First-principles data

## clean wz-ZnO(10-10) surface, ordered monolayer of the carboxylic acid C12H25NO2 (R-COOH → RCOO* + H*, R = 11-aminoundecyl, H* on a surface anion), 3.98 molecules per nm², 2 per cell
optB88-vdW on rev-vdW-DF2 geometries results
remark: this kind of calculation missed its lab check; such changes were mostly too negative
change in work function after coating, taken as the vacuum-level step with band bending neglected: -1.84 eV

## surface reaction cyclo[C(CH$_{2}$CH$_{3}$)(SiI)CHCHCHCH](ads) → EtCp(ads) + SiI(ads) on CoSi$_{2}$(110) with mixed Co/Si termination
harmonic transition-state theory on rev-vdW-DF2 results
remark: this method missed its lab check on barriers; the barrier may be too low, as DFT didn't follow the whole path
log10 of the forward rate coefficient in s⁻¹ at 200 °C: 6.3
log10 of the forward rate coefficient in s⁻¹ at 300 °C: 7.5
log10 of the forward rate coefficient in s⁻¹ at 400 °C: 8.4
log10 of the reverse rate constant in s⁻¹ at 300 °C, per site at unit coverages: 3.4

## capacitor at V = 0 (film: wurtzite Zn$_{0.67}$Mg$_{0.33}$O (0001), both electrodes: TaC (111) with Ta termination), 8 cation planes thick, ordered alloy with zigzag chains of the rarer cation, rock-salt TaC strained to fit the film, single domain, planes counted from the interface that the polarization points away from
r2SCAN+rVV10 results
remark: not checked against measurements; an interface reacted
cation–anion polar displacement along the film normal in cation plane 7: 0.59 Å
cation–anion polar displacement along the film normal in cation plane 8: 0.66 Å

## amorphous oxide of In and Ga in the atomic ratio 1:1, In atom (with a share of the trapped electrons; neighbours O at 2.05, 2.18, 2.19, 2.24 and 2.26 Å; nearest metal Ga at 2.80 Å; 2.08 Å from the defect) at an O vacancy (charge 0; the missing O was bonded to 3 In and 1 Ga; nearest metals Ga at 1.6 Å, In at 2.1 Å, In at 2.6 Å, In at 2.6 Å and Ga at 3.6 Å)
LAK on r2SCAN geometries results
remark: such values missed their lab check, which had only other elements; a learned potential made the glass
¹¹⁵In nuclear quadrupole coupling constant (C_Q): 110 MHz
η (EFG): 0.53

## the aqueous oxidation of the Si-H bond of SiH2(SiH3)-H (a cluster model of silicon) by H2O2 with NH3, 3 further explicit waters, etchant at 1 mol/L, its parts already together, multistep oxidation
DLPNO-CCSD(T)/CBS//B3LYP-D4 plus ωB97M-V/SMD solvation results
remark: this method missed its lab check
G(reactant complex) − G(separated reactants) at 25 °C: 30.1 kJ mol⁻¹
relative Gibbs energy of TS1 (Si-O formation, 25 °C, separated reactants taken as zero): 70.3 kJ mol⁻¹
free energy ΔG of the reaction intermediate referenced to infinitely separated reactants (adduct, 25 °C): 64.5 kJ mol⁻¹
TS2 free energy at 25 °C referenced to infinitely separated reactants (H-O bond making, Si-H and O-O bond breaking): 104.8 kJ mol⁻¹
ΔG(separated reactants → product complex) at 25 °C: -398.0 kJ mol⁻¹

## rutile GeO$_{2}$ (space group P4$_{2}$/mnm), Y at the Ge position, charge 0, spin 1/2, about Cs symmetry, nucleus: O with 3 Ge at 1.88 to 1.93 Å, 2.58 Å from the atom with the most spin, mean of 2 alike
hybrid DFT (HSE06) results
smallest-magnitude principal value of the ¹⁷O hyperfine tensor: 0.45 MHz
¹⁷O HFC principal value A$_{ii}$ (second largest in magnitude): 0.85 MHz
largest-magnitude principal value of the ¹⁷O hyperfine tensor: -22.9 MHz
core-polarisation term of the isotropic ¹⁷O HFCC: 6.22 MHz

## Ta$_{2}$C (space group P-3m1), Mg interstitial
RPBE on r2SCAN geometries results
remark: not checked against measurements
solution energy of Mg relative to bulk Mg: 7.03 eV

## amorphous 1:1:4 indium-gallium-zinc oxide, Zn atom (with a share of the trapped electrons; neighbours O at 1.95, 2.00 and 2.09 Å; nearest metal Zn at 2.59 Å; 4.69 Å from the defect) at interstitial H (charge -1; as a hydroxyl; nearest metals Zn at 2.3 Å, Zn at 2.5 Å, Zn at 2.5 Å, Zn at 2.6 Å and Ga at 2.9 Å)
HSE06 ΔSCF on r2SCAN geometries results
remark: not checked against measurements; a learned potential made the glass; it may ionize in a larger cell; metals trap two of the electrons, and in HSE06 such forms are almost never as stable as charge +1; includes a lasting rearrangement of the glass; without the cell's charged background, about 0.2 eV higher per unit of positive charge
Zn 2p binding energy relative to the average for zinc in the defect-free film: -0.34 eV

## elementary step CH$_{3}$NH$_{2}$* + * → CH$_{3}$* + NH$_{2}$* on Al-terminated NiAl(100)
rev-vdW-DF2 results
remark: this method missed its lab check
forward activation barrier from the adsorbed reactant: 1.80 eV
transition-state energy relative to the gas-phase reactant: 0.33 eV

## exchange reaction MoH(O)$_{2}$Br(g) + AlH$_{3}$(g) → MoH$_{2}$(O)$_{2}$(g) + AlH$_{2}$Br(g)
r2SCAN-D4//ωB97X-D3(BJ) results
remark: not checked against measurements
298 K enthalpy of the transition structure for elementary step 1 of 2 on the singlet PES relative to infinitely separated reactants: -97.9 kJ mol⁻¹

## (111) facet of In$_{2}$O$_{3}$ in the bixbyite structure, hydroxylated to 3.4 bridging OH per nm², surface O atom (bonded to 3 In; accepting an H bond from N; 0.4 Å below the adsorbate-free surface's top heavy atom) beside reacted Hf(NEtMe)4 (turned into C12H33HfN4 (with H from the slab, on O)), coverage 0.56 per nm²
r2SCAN+rVV10 results
remark: other products may be lower
length of the shortest oxygen–indium bond: 2.13 Å
maximum O–In bond length: 2.22 Å
r(H···A) as hydrogen-bond acceptor from N–H: 1.74 Å

## hydroxylated α-Al$_{2}$O$_{3}$(0001) surface with 5.1 terminal and 5.1 bridging OH groups per nm², C atom (bonded to 3 H and C) of intact adsorbed acetic acid, coverage 0.73 per nm²
r2SCAN ΔSCF on r2SCAN+rVV10 geometries results
remark: not checked against measurements; a bond of the surface opens
C 1s CLS vs. the C site with 3 H and one C as bonded neighbors in gas-phase AcOH: 0.15 eV
initial-state contribution to the C 1s core-level shift relative to C bonded to 3 H and C in gas-phase AcOH: 1.20 eV
relaxation contribution to the C 1s chemical shift, referenced to carbon bonded to 3 H and one C in the free AcOH molecule: -1.05 eV